Simulation summary

## RbCsFCl (P4mm, #99), +1.5% uniaxial strain along [110]
PBE results
average ε_∞: 2.172
static refractive index n(0) averaged over directions: 1.474

## gamma-CuI, at 4 GPa
PBE results
average ε_∞: 6.481
lab value: CuI (zincblende, F-43m) at ambient pressure: electronic permittivity = 5.5

## SiGe (P-6m2), -1.6% biaxial strain in the (0001) plane
r2SCAN results
remark: doubtful
average ε_∞: 12.61

## ferroelectric CsH2PO4, -2.4% biaxial strain in the (001) plane, other dimensions held
PBEsol results
average ε_∞: 2.518
static refractive index n(0) averaged over directions: 1.587
lab value: unstrained CsH2PO4 (P21/m): refractive index = 1.508 (at 589 nm, least principal value, optical microscopy)

## w-AlN, +3.6% uniaxial strain along [11-20]
LDA results
average ε_∞: 4.553
static refractive index n(0) averaged over directions: 2.134
lab value: unstrained AlN (P63mc): electronic permittivity = 4.6, refractive index = 2.19 (at 589 nm)

## rock salt MgO
r2SCAN results
average ε_∞: 2.995
static refractive index n(0) averaged over directions: 1.731
birefringence (n_e − n_o): 0.000
lab value: electronic permittivity = 2.95 (NaCl type, infrared reflectivity oscillator fit), refractive index = 1.71 (infrared, 1-5 um)

## Al2GaInN4 (P3m1, #156)
PBE results
remark: doubtful
average ε_∞: 5.826
static refractive index n(0) averaged over directions: 2.414

## WSSe (P-6m2, #187), -1% biaxial strain in the (0001) plane
PBE+D3(BJ) results
remark: doubtful
average ε_∞: 12.54
static refractive index n(0) averaged over directions: 3.541